We ran r2SCAN on a Re-for-Hf substitution in monoclinic hafnium oxide (spin magnetic moments of 1 and 2 μB in charge states +2 and +1, respectively) (remark: such values missed their lab check) and found that its emission width at 0 K (electron capture at charge +2) is 0.52 eV.